DFT results

| crystal | case | theory | remark | result |
|---|---|---|---|---|
| O-site N dopant in amorphous InGaZnO (In/Ga/Zn = 1/1/2) | n-type limit (E_F at the CBM), references ½N2 and ½O2 | HSE06 | a learned potential made the glass; not checked against measurements, and a related check on crystals missed; a single hole may be bound too weakly | standard deviation of the formation energy over sites, charge state 0 0.19 eV |
| interstitial H in amorphous In-Ga-Zn oxide (In:Ga:Zn = 5:1:6) | Fermi level at the conduction band minimum, against ½H2 | HSE06 | a learned potential made the glass; not checked against measurements; some of its traps are shallow in r2SCAN, and may ionise in a larger cell | standard deviation of the formation energy over sites, charge state -1 0.43 eV |
| O-site F dopant in a-InGaZnO4 | n-type limit (E_F at the CBM), references ½F2 and ½O2 | DD-PBE0 | a learned potential made the glass; not checked against measurements; some sites trap no further electrons; some of its traps are shallow in r2SCAN, and may ionise in a larger cell | standard deviation of the formation energy over sites, charge state -1 0.73 eV |
| N on O's site in amorphous In-Zn oxide (In:Zn = 2:1) | Fermi level at the conduction band minimum, against ½N2 and ½O2 | HSE06 | a learned potential made the glass; not checked against measurements, and a related check on crystals missed | standard deviation of the formation energy over sites, charge state +1 0.47 eV; standard deviation of the formation energy over sites, charge state -1 0.36 eV |
| V_O filled by two H in amorphous In-Ga-Zn-O, In:Ga:Zn = 1:1:4 | n-type limit (E_F at the CBM), references ½O2 and ½H2 | HSE06 (relaxed in HSE06) | a learned potential made the glass; not checked against measurements | standard deviation of the formation energy over sites, charge state +2 0.33 eV; standard deviation of the formation energy over sites, charge state 0 0.41 eV |
| interstitial hydrogen in amorphous indium gallium zinc oxide (In:Ga:Zn = 3:1:1) | Fermi energy at E_C, chemical potential set by ½H2 | DD-PBE0 | a learned potential made the glass; not checked against measurements; some of its traps are shallow in r2SCAN, and may ionise in a larger cell | standard deviation of the formation energy over sites, charge state -1 0.34 eV |
| substitutional N on the O site in amorphous In-Ga-O (In:Ga = 1:2) | n-type limit (E_F at the CBM), references ½N2 and ½O2 | HSE06 | a learned potential made the glass; not checked against measurements, and a related check on crystals missed | standard deviation of the formation energy over sites, charge state +1 0.45 eV; standard deviation of the formation energy over sites, charge state -1 0.42 eV |
| missing oxygen atom in amorphous In-Ga oxide with an In-to-Ga atomic ratio of 3:1 | Fermi energy at E_C, chemical potential set by ½O2 | HISS | a learned potential made the glass; not checked against measurements | standard deviation of the formation energy over sites, charge state +2 0.65 eV |
| H_O (one H on an O site) in amorphous In-Ga-Zn oxide with In:Ga:Zn = 2:1:2 | n-type limit (E_F at the CBM), references ½O2 and ½H2 | r2SCAN | a learned potential made the glass; not checked against measurements | standard deviation of the formation energy over sites, charge state +1 0.32 eV |
| O-site F dopant in amorphous InGaZnO (In/Ga/Zn = 3/1/2) | n-type limit (E_F at the CBM), references ½F2 and ½O2 | r2SCAN | a learned potential made the glass; not checked against measurements; some sites trap no further electrons | standard deviation of the formation energy over sites, charge state +1 0.35 eV |
| an O vacancy holding one H in amorphous In-Zn oxide (In:Zn = 1:3) | Fermi level at the conduction band minimum, against ½O2 and ½H2 | HSE06 | a learned potential made the glass; not checked against measurements; some of its traps are shallow in r2SCAN, and may ionise in a larger cell | standard deviation of the formation energy over sites, charge state -1 0.38 eV |
| an O vacancy holding one H in amorphous In-Ga-Zn oxide (In:Ga:Zn = 1:2:1) | Fermi level at the conduction band minimum, against ½O2 and ½H2 | HISS | a learned potential made the glass; not checked against measurements; some of its traps are shallow in r2SCAN, and may ionise in a larger cell | standard deviation of the formation energy over sites, charge state -1 0.54 eV |
| oxygen vacancy in 10:1:1 amorphous In-Ga-Zn oxide (In:Ga:Zn cation ratio) | Fermi energy at E_C, chemical potential set by ½O2 | HSE06 | a learned potential made the glass; not checked against measurements; some of its traps are shallow in r2SCAN, and may ionise in a larger cell | standard deviation of the formation energy over sites, charge state 0 0.44 eV |
| interstitial fluorine in amorphous indium gallium zinc oxide (In:Ga:Zn = 1:3:6) | Fermi energy at E_C, chemical potential set by ½F2 | HSE06 | a learned potential made the glass; not checked against measurements | standard deviation of the formation energy over sites, charge state -1 0.32 eV |
| an O vacancy holding one H in amorphous In-Ga-Zn oxide (In:Ga:Zn = 1:4:1) | Fermi level at the conduction band minimum, against ½O2 and ½H2 | HSE06 | a learned potential made the glass; not checked against measurements | standard deviation of the formation energy over sites, charge state +1 0.35 eV |
| interstitial fluorine in amorphous indium gallium zinc oxide (In:Ga:Zn = 2:1:1) | Fermi energy at E_C, chemical potential set by ½F2 | HSE06 | a learned potential made the glass; not checked against measurements | standard deviation of the formation energy over sites, charge state -1 0.19 eV |
| interstitial chlorine in amorphous indium gallium zinc oxide (In:Ga:Zn = 2:3:1) | Fermi energy at E_C, chemical potential set by ½Cl2 | HSE06 | a learned potential made the glass; not checked against measurements | standard deviation of the formation energy over sites, charge state -1 0.47 eV |
| O-site F dopant in amorphous InGaZnO (In/Ga/Zn = 2/2/1) | n-type limit (E_F at the CBM), references ½F2 and ½O2 | r2SCAN | a learned potential made the glass; not checked against measurements; some sites trap no further electrons | standard deviation of the formation energy over sites, charge state +1 0.25 eV |
| an O vacancy holding one H in amorphous In-Ga-Zn oxide (In:Ga:Zn = 4:2:3) | Fermi level at the conduction band minimum, against ½O2 and ½H2 | HSE06 (relaxed in HSE06) | a learned potential made the glass; not checked against measurements | standard deviation of the formation energy over sites, charge state +1 0.29 eV |
| oxygen vacancy in 4:1:1 amorphous In-Ga-Zn oxide (In:Ga:Zn cation ratio) | Fermi energy at E_C, chemical potential set by ½O2 | HSE06 (relaxed in HSE06) | a learned potential made the glass; not checked against measurements; some of its traps are shallow in r2SCAN, and may ionise in a larger cell | standard deviation of the formation energy over sites, charge state 0 0.28 eV |
| one H trapped in an O vacancy in amorphous In2O3 | n-type limit (E_F at the CBM), references ½O2 and ½H2 | HSE06 (relaxed in HSE06) | a learned potential made the glass; not checked against measurements; only 7 of 21 sites gave a value; some of its traps are shallow in r2SCAN, and may ionise in a larger cell | standard deviation of the formation energy over sites, charge state -1 0.47 eV |
| substitutional F on the O site in amorphous In-Zn-O (In:Zn = 1:5) | n-type limit (E_F at the CBM), references ½F2 and ½O2 | HISS | a learned potential made the glass; not checked against measurements | standard deviation of the formation energy over sites, charge state +1 0.35 eV |
| hydrogen interstitial defect in a-Ga-Zn-O, Ga/Zn = 1/5 | Fermi energy at E_C, chemical potential set by ½H2 | HSE06 (relaxed in HSE06) | a learned potential made the glass; not checked against measurements | standard deviation of the formation energy over sites, charge state +1 0.27 eV; intersite standard deviation of the energy of formation at charge -1 (hydride centres only at charge -1) 0.31 eV |
| F on O's site in amorphous In-Ga-Zn oxide (In:Ga:Zn = 3:2:1) | Fermi level at the conduction band minimum, against ½F2 and ½O2 | HSE06 | a learned potential made the glass; not checked against measurements; some of its traps are shallow in r2SCAN, and may ionise in a larger cell | standard deviation of the formation energy over sites, charge state -1 0.59 eV |